Calculated properties

DFT-r2SCAN run on In₂Cr₄O₉ (indium chromium oxide) [No. 55] finished: total magnetic moment per atom = 0.67 μB/atom
PBE+D3(BJ) run on GaVTe₄ (gallium vanadium telluride) [No. 187], on the lattice of AlVTe4 finished: total magnetic moment per atom = 0.14 μB/atom
HSEsol run on manganese metatitanate-II finished: total magnetic moment per atom = 0.00 μB/atom
DFT (LDA) run on Pd2CoNiO4 [P2/m], -4.5% uniaxial strain along [001] finished: total magnetic moment per atom = 0.09 μB/atom
DFT-PBEsol run on Ru2Co3AgAl6 [P-3m1] finished: total magnetic moment per atom = 0.08 μB/atom
DFT-PBE run on Pd₅CoSn₂ intermetallic [No. 25], at 2.5 GPa finished: total magnetic moment per atom = 0.22 μB/atom
WC run on FePtNi₂ intermetallic [No. 47], -0.8% biaxial strain in the (001) plane finished: total magnetic moment per atom = 1.07 μB/atom
DFT-PBE run on CrNbO4 [Cmmm], spins ferromagnetic finished: total magnetic moment per atom = 0.50 μB/atom
HSE03 run on PrBiTe2Cl2 [P4mm], +1% uniaxial strain along [110] finished: total magnetic moment per atom = 0.33 μB/atom
RPBE run on Mn3Ru3In2C2 [P4mm] finished: total magnetic moment per atom = 0.71 μB/atom
DFT-PBE run on SrLa₃Co₄P₄ (strontium lanthanum cobalt phosphide) [No. 99] finished: total magnetic moment per atom = 0.22 μB/atom
DFT-PBE run on RuIr2Co [C2/m], +1.6% biaxial strain in the (001) plane finished: total magnetic moment per atom = 0.38 μB/atom
DFT (LDA) run on FeZn intermetallic [No. 221] finished: total magnetic moment per atom = 0.88 μB/atom
DFT-PBE run on V₂In₂O₃S₃ [No. 5], +0.8% biaxial strain in the (001) plane finished: total magnetic moment per atom = 0.39 μB/atom
DFT-r2SCAN run on KMn₈O₁₃ (potassium manganese oxide) [No. 148] finished: total magnetic moment per atom = 1.41 μB/atom
DFT-HSE06 run on HfVSe₄ (hafnium vanadium selenide), isolated sheet, +1% biaxial strain in its plane finished: total magnetic moment per atom = 0.20 μB/atom